| compound | case | theory | remark | Si 2p chemical shift from the average binding energy in the bulk-like region of the 4H-SiC [eV] | initial-state contribution to the Si 2p core-level shift relative to the mean line inside the 4H-SiC [eV] | final-state part of the Si 2p CLS (vs. 4H-SiC interior mean) [eV] |
|---|---|---|---|---|---|---|
| SiO2/4H-SiC structure with polar interfaces | Si atom (bonded to 4 O at 1.60 to 1.64 Å; 4.7 Å into the amorphous SiO2 from the interface at the C face (000-1) of 4H-SiC) in a stack | PBEsol ΔSCF on HSE06 geometries | atoms' shifts narrowly missed their lab check; one small model of the interface; the frozen core made Si's shifts 12% too large in test molecules; includes this model's interface dipole | 2.38 | 0.83 | 1.55 |